Calculated properties

[DFT-r2SCAN] SnScAgS4 (space group Imma, #74), (001) surface, terminated by Ag over 2 S, from the bulk band edges: electron affinity (EA) = 5.20 eV
[DFT-HSE06] MgCu2SiS4 (space group I-42m, #121), (103) surface, terminated by Cu over S, from the bulk band edges: electron affinity (EA) = 3.05 eV
[DFT-HSE06] GaS (space group R3m), (0001) surface, ending in S over Ga, from the bulk band edges: electron affinity (EA) = 3.75 eV
[DFT-r2SCAN] Al8Sr14Ge3 (space group R-3, #148), (01-12) surface, terminated by Al over Sr, from the bulk band edges: electron affinity (EA) = 2.47 eV
[DFT-r2SCAN] Y4GeO8 (space group Pnma), (010) surface, ending in O over O, Y and Y2GeO4, from the bulk band edges: electron affinity (EA) = 1.77 eV
[DFT-r2SCAN] Sc2GeO5 (space group C2/c, #15), (001) surface, terminated by half a layer of O over GeO, Sc, half a layer of O and O, from the bulk band edges: electron affinity (EA) = 3.09 eV
[r²SCAN+rVV10] DyNaSe2 (space group R-3m, #166), (0001) surface, terminated by half a layer of Na over Se, from the bulk band edges (remark: 4f levels left out): electron affinity (EA) = 1.15 eV
[DFT-HSE06] orthorhombic CsCaI3 (space group Pnma), (001) surface, ending in 2 I over I, from the bulk band edges: electron affinity (EA) = 2.12 eV
[DFT-HSE06] ziesite (V2Cu2O7), (11-1) surface, terminated by CuO3 over CuO, from the bulk band edges: electron affinity (EA) = 4.44 eV
[DFT-r2SCAN] MgAgAs-type PtErSb, (311) surface, terminated by half a layer of Er over Pt, from the bulk band edges (remark: 4f levels left out): electron affinity (EA) = 3.24 eV
[r²SCAN+rVV10] C11H18CdO10 (space group P-1), (100) surface, ending in O (out of H2O) over H (out of CH2), H (out of HO), CO2 (out of CHO2), H (out of CHO2), O (out of HO), CH (out of CH2), 2 H (out of H2O) and 2 C, from the bulk band edges: electron affinity (EA) = 1.99 eV
[DFT-r2SCAN] stillwellite-type BaBPO5, (21-30) surface, terminated by O over half a layer of O, BaP (out of Ba2BP2O2), O (out of 3 O), O (out of BO2), O, half a layer of O, BaBP (out of Ba2BP2O2), BO2, O, 3 O, O, BO (out of BO2) and BaP, from the bulk band edges: electron affinity (EA) = 0.61 eV